(101)-oriented HoFe4Al8 surface [#139], terminated by HoFe2Al2 over Al and, on the other side, terminated by Al over Al and Fe2Al2
functional: r2SCAN
mean E_surf: 1.88 J m-2
average tensile surface stress (τ_11 + τ_22)/2: 0.6 N/m

(100)-oriented W2Ga5 surface [#127], terminated by Ga over Ga and Ga and, on the other side, terminated by W over Ga
functional: r2SCAN
mean E_surf: 1.43 J m-2
average tensile surface stress (τ_11 + τ_22)/2: 3.4 N/m

(101)-oriented Pt5SnP surface [#123], terminated by Pt over Pt and Pt and, on the other side, terminated by Pt over Pt and SnP
functional: r2SCAN
mean E_surf: 1.25 J m-2
average tensile surface stress (τ_11 + τ_22)/2: 1.5 N/m

ZnGaON [Pca21], (110) surface, ending in ZnO over ZnO and, on the other side, ending in GaN over ZnO
functional: r2SCAN
mean E_surf: 1.53 J m-2
average tensile surface stress (τ_11 + τ_22)/2: -1.0 N/m

WNi6Ga [P4/mmm], (100) surface, ending in WNi2Ga over 4 Ni and, on the other side, ending in 4 Ni over WNi2Ga
functional: r2SCAN
mean E_surf: 2.60 J m-2
average tensile surface stress (τ_11 + τ_22)/2: 3.2 N/m

(110)-oriented Cu2CdSnTeSe3 surface [#8], terminated by half a plane of Cd over Te and, on the other side, terminated by half a plane of Cd over Se
functional: r²SCAN+rVV10
mean E_surf: 0.58 J m-2
average tensile surface stress (τ_11 + τ_22)/2: 0.1 N/m

(0001)-oriented Ba3Ru2IrO9 surface [#166], terminated by 3 O over Ba and, on the other side, terminated by Ru over BaO3
functional: r2SCAN
mean E_surf: 1.28 J m-2
average tensile surface stress (τ_11 + τ_22)/2: -1.5 N/m

Mn3Nb(PO4)6 [R3], (01-12) surface, ending in 2 O (out of 3 O) over O and, on the other side, ending in O (out of 3 O) over O
functional: r2SCAN
mean E_surf: 0.68 J m-2
average tensile surface stress (τ_11 + τ_22)/2: 0.8 N/m